DFT results

## Ga₅Pt₂Sc₅ in #12
r2SCAN meta-GGA results
R at λ = 450 nm: 53 %
R at λ = 550 nm: 52 %
R at λ = 633 nm: 52 %
R at λ = 650 nm: 52 %

## ZnHf₄Ge in #124
r2SCAN meta-GGA results
absorptive part ε2 of the interband dielectric function averaged from 800 to 2500 nm: 32

## Mg₂Cu₃SbO₆ in #167
r2SCAN meta-GGA results
valence-band separation Ev1 − Ev2: 0.00 eV

## Ga₄Cu₄Ca₃ in #217
r2SCAN meta-GGA results
number of electrons in occupied 3d states per Cu atom: 9.7
DOS-weighted average of E − EF over occupied Cu 3d states: -3.43 eV
number of electrons in occupied 4s states per Ga atom: 1.5
DOS-weighted average of E − EF over occupied Ga 4s states: -6.35 eV
number of electrons in occupied 4p states per Ga atom: 2.9
DOS-weighted average of E − EF over occupied Ga 4p states: -2.24 eV

## FeAs₂O₆ in #12
r²SCAN+U results
molecular-field ordering temperature: 16 K
Curie–Weiss temperature: -19 K
bandwidth of the spin-wave dispersion: 2.2 meV
spin-wave velocity along the fastest direction: 1.9 km/s

## ZnPd₅ in #65
r2SCAN meta-GGA results
calculated band gap Eg: 0.0 eV

## 6H-perovskite Ru₂InBa₃O₉
r2SCAN meta-GGA results
In-site Vzz: 0.80 ×10²¹ V/m²
asymmetry parameter of the electric field gradient at In: 0.00
In quadrupolar coupling magnitude: 14.9 MHz
position of the highest-frequency peak in the indium NQR spectrum: 2.49 MHz
Ru-site Vzz: -9.15 ×10²¹ V/m²
asymmetry parameter of the electric field gradient at Ru: 0.00

## Al₂Pd₈S in #12
r2SCAN meta-GGA results
electronic density of states at the Fermi level N(EF): 0.38 per eV per atom

## PdPrSb₂ in #129
r²SCAN+rVV10 results
shear modulus G: 33.5 GPa
modulus of elasticity in tension: 87.3 GPa
Poisson's ratio (μ): 0.30
density: 8.19 g cm⁻³
B: 74.4 GPa
elastic anisotropy (universal index): 0.04

## CrO₅Se in #2
HSE06 hybrid DFT results
calculated minimum direct energy gap: 1.07 eV

## Cr₅InSe₈ in #216
r2SCAN meta-GGA results
formation energy per atom: -0.8 eV per atom

## Pd₂CuTe₂ in #72
r2SCAN meta-GGA results
V/N: 20 Å3/atom

## Hg₂Li₂TeO₆ in #12
r2SCAN meta-GGA results
calculated minimum direct energy gap: 2.68 eV
calculated band-gap energy (incl. SOC): 2.31 eV

## La4As2O4S5 in P1
r2SCAN meta-GGA results
hole effective mass along the a axis: 1.4 m_e
hole effective mass at 6° from the b axis: 7.6 m_e
valence-band hole effective mass at an angle of 5° to the reciprocal axis c*: 24 m_e

## MgIrCuAl in F-43m
r2SCAN meta-GGA results
absorption cross section per unit volume of a small sphere in water from 400 to 700 nm: 26 μm²/μm³
absorption cross section per unit volume of a small sphere in water from 700 to 1350 nm: 2.8 μm²/μm³

## PaFr₂At₆ in #225
r²SCAN+rVV10 results
formation energy per atom: -1.2 eV per atom

## Ru₂Sr₂Ge₂N in #12
r2SCAN meta-GGA results
Re εr at 633 nm wavelength: 1.6
imaginary relative permittivity (2nk) at 633 nm: 17

## Au10Zn6Ga in P-31m
r2SCAN meta-GGA results
interband ε2 at 3 eV: 7.4
interband ε2 at 5 eV: 4.0

## Sn₂La₂O₇ pyrochlore
HSE06 hybrid DFT results
calculated minimum direct energy gap: 4.40 eV
calculated band-gap energy (incl. SOC): 4.39 eV
calculated spin-orbit-corrected direct band-gap energy: 4.39 eV
measured: optical gap 3.93 eV (cubic, hydrothermal powder, 13 nm crystallites, from absorption edge, UV-vis diffuse reflectance)

## Ir₆Co₅V in #71
r2SCAN meta-GGA results
ωp: 3.42 eV
root-mean-square Fermi velocity: 2.72 ×10⁵ m/s
product of electrical resistivity ρ and carrier mean free path λ: 12.6 ×10⁻¹⁶ Ω m²
minimum plasma frequency: 2.59 eV
maximum plasma frequency: 4.11 eV
ρ0λ along the best axis: 9.05 ×10⁻¹⁶ Ω m²

## BiYO₂Br₂ in #99
r²SCAN shifted to the HSE06 gap + spin-orbit coupling results
RI at 589 nm (polarization ⊥ c): 2.44
real part of the refractive index for E ∥ c at 589 nm: 2.27

## Zn₂PtMgLa in #44
r2SCAN meta-GGA results
shear modulus G: 25.0 GPa
modulus of elasticity in tension: 67.6 GPa
Poisson's ratio (μ): 0.35
density: 7.92 g cm⁻³
B: 75.6 GPa
elastic anisotropy (universal index): 0.81

## NbTa₃Li₄O₁₂ in #146
r²SCAN + spin-orbit coupling results
VB spin splitting: 24 meV
valence-band spin-splitting strength αv: 0.24 eV Å
spin-orbit-induced spin splitting in the conduction band: 64 meV
spin-splitting parameter α of the conduction band: 0.24 eV Å

## In₂PtCo₂Sc₅ in #127
r2SCAN meta-GGA results
magnitude of the Co spin magnetic moment with spin-orbit coupling: 0.77 μ_B
total spin mag. moment incl. SO coupling: 0.73 μB per formula unit

## Hf3TiS8 in R-3m
r²SCAN+rVV10 results
energy above the ground-state hull: 21 meV atom⁻¹
E_coh per atom: 5.84 eV per atom
density: 5.24 g cm⁻³
formation energy with SOC: -1.711 eV per atom

## ordered Ga₀.₆₂₅Al₀.₃₇₅ in #12
r2SCAN meta-GGA results
elastic constant C44: 11.1 GPa
elastic constant C55: 10.6 GPa
elastic constant C66: 12.0 GPa
elastic constant C15: -1.2 GPa
elastic constant C25: -3.2 GPa
elastic constant C35: 5.7 GPa

## Be₃(PO₄)₂·2H₂O in #15
r2SCAN meta-GGA results
valence-band separation Ev1 − Ev2: 0.00 eV

## Ni₃TeO₆ in #148
r²SCAN+U shifted to the HSE06 gap results
static refractive index n(0): 2.01
optical permittivity ε_opt: 4.04
n(589 nm): 2.06
long-wavelength Δn: 0.019
birefringence value (Δn) at λ = 589 nm: 0.022
νd: 28

## BaRh5P2 in Immm
r2SCAN meta-GGA results
number of electrons in occupied 5p states per Ba atom: 5.9
DOS-weighted average of E − EF over occupied Ba 5p states: -12.95 eV
number of electrons in occupied 4d states per Rh atom: 8.3
DOS-weighted average of E − EF over occupied Rh 4d states: -2.51 eV
number of electrons in occupied 3p states per P atom: 3.4
DOS-weighted average of E − EF over occupied P 3p states: -5.27 eV

## BiY₆P₄ in #63
r²SCAN+rVV10 results
shortest Y–P distance: 2.70 Å
shortest Y–Bi distance: 3.10 Å

## UCeBa₂O₆ in #12
r²SCAN+U results
m(Ce): 0.94 μ_B
m(U): -0.91 μ_B

## Er₂SrSe₄ in #62
r²SCAN+rVV10 results
formation energy per atom: -2.3 eV per atom